NaLiPaS₃ (space group P2₁/m); r2SCAN meta-GGA; volume per atom: 22.6 Å3/atom